DFT results

orthorhombic Pca2₁ HfO₂, film orientation (011), biaxial strain 0%, switching mode uniform, path with polar and spacer layers exchanged; r2SCAN meta-GGA (remark: the same calculation in r2SCAN+rVV10 missed its lab check; real films switch at far lower fields); intrinsic coercive field from the path's steepest slope (forward) 18.8 MV/cm; intrinsic coercive field from the path's steepest slope (backward) 19.0 MV/cm
InN (space group P6₃mc, No. 186), undissociated basal screw dislocation, Burgers vector 1/3⟨11-20⟩, line along ⟨11-20⟩, core structure: shuffle set, in the middle of a six-membered ring, dipole array with cores 17 Å apart; r2SCAN meta-GGA (remark: not checked against measurements; the cell has little or no gap, so it may not be converged); smallest bond angle (at the core) 90 degrees; largest bond angle (at the core) 132 degrees
hydroxylated β-Ga2O3(010), with 5.8 terminal OH and 5.8 bridging OH per nm², N atom (in C6H18HfN3; bonded to 2 C and Hf, and to Ga of the surface) of the adsorbed product of the step O-H* + Hf(NMe2)4 → O-Hf(NMe2)3* + HNMe2, coverage 0.73 per nm²; PBEsol ΔSCF on r2SCAN+rVV10 geometries (remark: not checked against measurements; the product may have lower forms); core-level N 1s binding-energy shift (relative to N bonded to 2 C and Hf in gaseous Hf(NMe2)4) -0.30 eV
gas-phase reaction In(OAc) → In + OAc; r2SCAN-D4//PBE0-D3(BJ) (remark: not checked against measurements; spin-orbit coupling is treated only roughly); bond dissociation enthalpy at 298 K 397.4 kJ/mol
alpha-quartz SiO2 (space group P3221), Mg on Si's site next to S on O's site, charge -2, atom: Mg with 3 O at 1.86 to 1.89 Å and 1 S at 2.37 Å, part of the defect; r2SCAN ΔSCF (remark: such values missed their lab check, which had only other elements; the frozen core may make Mg's shifts 10 to 20% too large); core-level Mg 2p binding-energy shift (relative to Mg on Si's site at charge -2) 0.32 eV; initial-state part of the Mg 2p shift (relative to Mg on Si's site at charge -2) 0.53 eV; final-state (screening) part of the Mg 2p shift (relative to Mg on Si's site at charge -2) -0.21 eV
product complex of the gas-phase reaction Ru(C2H5)Cp(CO)2 + SiH(NH2)3 → RuH(C2H5)(CO)2 + Si(NH2)3(cyclo[CHCHCHCHCH]), singlet; second reactant: a molecular model of a hydride on nitride; surface modeled: silicon nitride; PBE0-D3(BJ)//ωB97X-D3(BJ) (remark: not checked against measurements); enthalpy at 298 K relative to the separated reactants 100.5 kJ/mol
surface reaction Al(CH₃)₂Cl_ads → Al(CH₃)Cl_ads + CH₃_ads over Mo(111); RPBE//rev-vdW-DF2; activation barrier from the adsorbed reactant 0.57 eV; energy of the transition state relative to the gas-phase reactant -1.53 eV
NiCl2(10-14), reaction Ni* + 2 Cl* + Htfac(g) → Ni vacancy + NiCl(tfac)(g) + HCl(g) (tfac = trifluoroacetylacetonate) at a top Ni atom (originally bonded to 5 Cl), 1.44 nm² cell; RPBE//r2SCAN+rVV10 (remark: r2SCAN+rVV10 missed its lab check on which materials etch); overall reaction energy per atom removed 1.44 eV
amorphous InGaZnO_x (In/Ga/Zn molar ratio 1/3/2), O atom (bonded to 1 Ga and 2 Zn; 3.33 Å from the defect) at an O vacancy (charge +2; the missing O was bonded to 3 Ga; nearest metals Ga at 1.7 Å, Ga at 1.9 Å, Zn at 3.1 Å, Zn at 3.3 Å and Ga at 3.4 Å); LAK on r2SCAN geometries (remark: such values missed their lab check; a learned potential made the glass; includes a lasting rearrangement of the glass); quadrupole coupling C_Q of ¹⁷O 4.03 MHz
O_i in a melt-quenched a-InGaZnO₄ model, dT/dt = -270 K/ps during the quench, at a site where it rests at charge 0 as a peroxide ion, with O bonded to Ga at 2.05 Å, and O bonded to Zn at 1.98 Å, In at 2.28 Å, In at 2.29 Å; DD-PBE0 (remark: a learned potential made the glass; not checked against measurements, and a related check on crystals missed; a single hole may be bound too weakly; one site in one model; includes a lasting rearrangement of the glass; a lower form of another sort isn't counted); effective correlation energy U -0.70 eV
Ru(10-10) slab with a single Si-for-Ru substitution at 0.7 Å depth; rev-vdW-DF2; height of Si above the clean surface's top atoms -0.63 Å; displacement of Si from the lattice site 0.06 Å; distance from Si to the nearest Ru 2.60 Å; Bader charge of Si 0.31 e; largest displacement of a host atom 0.02 Å
wurtzite GaN with 4.17% Mg and 4.17% Sn on the cation sublattice, zero stress, one Ga₄₄Mg₂Sn₂N₄₈ special quasirandom structure (SQS); GGA-PBEsol (remark: not checked against measurements); static permittivity perpendicular to c (at fixed strain) 10.28; static permittivity along c (at fixed strain) 11.44